Calculated properties

| Formula | Symmetry | System | Theory | Remark | Surface energy [J/m²] |
|---|---|---|---|---|---|
| Sr2CoCuP2 | P-6m2 | (11-20) surface, 7.8 Å film | MS1 | doubtful: it includes the strain energy of another functional's geometry | 0.6 |
| Ni5Ga2Sb | I4/mmm | (100) surface, 9.3 Å film | HSE06 hybrid DFT | doubtful: it includes the strain energy of another functional's geometry | 1.5 |
| Ti2TaW2Mo4 | C2/m | (100) surface, 19.1 Å film | r2SCAN+SOC | - | 3.2 |
| Ta5Nb4Pd | P4/mmm | (101) surface, 12.8 Å film | GGA-PBEsol | - | 2.8 |
| monoclinic TiSnS4 | P21/c | (001) face, 9.1 Å thick film | r2SCAN+SOC | - | -0.1 |
| SrAgAl2Si | Imm2 | (100) surface, 6.3 Å film | GGA-PBEsol | - | 1.1 |
| Pd5Ag2 | C2/c | (110) surface, 9.0 Å film | PET-MAD-S 1.6 (machine-learned potential) | - | 1.6 |
| monoclinic SrRhBi | P21/m | (010) face, 6.8 Å thick film | r2SCAN meta-GGA | - | 0.9 |
| monoclinic Ni2PtF8 | C2/m | (001) face, 12.5 Å thick film | GGA-PBEsol | not the ground state | 0.1 |
| orthorhombic HgZnSeTe | Pmn21 | (100) face, 4.3 Å thick film | r2SCAN+SOC | - | 0.2 |
| hexagonal CaVB4 | P6/mmm | (11-20) face, 9.1 Å thick film | HSE06 hybrid DFT | doubtful: it includes the strain energy of another functional's geometry | 2.0 |
| orthorhombic ZnO | Pnma | (100) face, 14.2 Å thick film | MACE-MPA-0 (machine-learned potential) | - | 0.7 |
| Ba2Y2Ge2O | I4/mmm | (100) surface, 7.0 Å film | r2SCAN+D3(BJ) | doubtful: it includes the strain energy of another functional's geometry | 1.2 |
| Ca3Zn2As4 | C2/m | (010) surface, 6.2 Å film | HSE06 hybrid DFT | doubtful: it includes the strain energy of another functional's geometry | 0.9 |
| trigonal SrZn2F6 | P-31m | (11-20) face, 5.3 Å thick film | HISS | doubtful: it includes the strain energy of another functional's geometry | 0.5 |
| MnRhTe | F-43m | (110) surface, 10.7 Å film | r2SCAN meta-GGA | doubtful: it includes the strain energy of another functional's geometry | 0.9 |
| orthorhombic Y3Ir | Pnma | (100) face, 10.7 Å thick film | DFT-LDA | doubtful: it includes the strain energy of another functional's geometry | 1.6 |
| hexagonal Cs3AuO | P63/mmc | (10-10) face, 20.1 Å thick film | r2SCAN meta-GGA | - | 0.1 |
| tetragonal Zr2TiGe2 | P4/mbm | (100) face, 10.4 Å thick film | HSE06 hybrid DFT | doubtful: it includes the strain energy of another functional's geometry | 2.3 |
| Ba2AuP | R3m | (11-20) surface, 4.6 Å film | HSE06 hybrid DFT | - | 0.5 |
| rhombohedral V3W3Ge2 | R32 | (10-10) face, 7.9 Å thick film | vdW-DF3-opt2 | doubtful: it includes the strain energy of another functional's geometry | 2.9 |
| tetragonal Ta5Mo4Ni | P4/mmm | (110) face, 9.0 Å thick film | r2SCAN meta-GGA | - | 2.7 |
| tetragonal ordered Hf0.6Zr0.4C | I4/mmm | (110) face, 9.3 Å thick film | HISS | doubtful: it includes the strain energy of another functional's geometry | 1.9 |
| hexagonal CaZnGe | P63/mmc | (11-20) face, 6.4 Å thick film | r2SCAN meta-GGA | - | 1.2 |